Computed values

Formula; Case; Functional; Remark; Result
N vacancy close to the GaN(0001)/Al2SiO5 interface; 6.2 Å deep in GaN from interface 2, the N-polar (000-1) face of GaN in contact with Al2SiO5, 4-fold Ga coordinated; TASK; "one site in one model; the same calculation in HSE06 missed its lab check"; "ε(+1/0) − E_VBM, GaN 2.54 eV; ε(0/-1) − E_VBM, GaN 2.60 eV"
C on Ga's site near the interface of Al2O3 on GaN(0001); 1.3 Å into the GaN from interface 1, the Ga face, (0001), of GaN against Al2O3; TASK; "one site in one model; includes a wider rearrangement of the stack; the same calculation in HSE06 missed its lab check"; ε(0/-3) − E_VBM, GaN 2.88 eV
Fe replacing Ga near the interface of Si3N4 on the polar GaN surfaces; 3.2 Å into the GaN from its (0001) gallium-face interface with Si3N4 (interface 1); DFT-r2SCAN; one site in one model; ε(0/-1) − E_VBM, GaN 2.22 eV
an N vacancy near the interface of pseudomorphic Al0.5Ga0.5N on GaN(0001); 3.6 Å into the GaN from interface 2, the N face, (000-1), of GaN against Al0.5Ga0.5N, at a site bonded to 4 Ga; TASK; "one site in one model; one charge is only metastable; the same calculation in HSE06 missed its lab check"; "ε(+3/+1) − E_VBM, GaN -0.03 eV; ε(+2/+1) − E_VBM, GaN -0.13 eV"
Ga vacancy near the pseudomorphic Al0.25Ga0.75N/GaN(0001) interface; 6.2 Å deep in GaN from interface 1, the Ga-polar (0001) face of GaN in contact with Al0.25Ga0.75N, 4-fold N coordinated; HISS; "one site in one model; a metastable level in HSE06; the defect moves or rebonds away from this site; the same calculation in HSE06 missed its lab check"; ε(+3/+2) − E_VBM, GaN 1.36 eV
interstitial H near the interface of SiO2 on GaN(1-100); 1.9 Å into the amorphous SiO2 from interface 2, bonded to 1 O at charge +1, bonded to 1 Si at charge -1; TASK; "one site in one model; its depth differs with its charge; the same calculation in HSE06 missed its lab check"; ε(+1/-1) − E_VBM, GaN 2.35 eV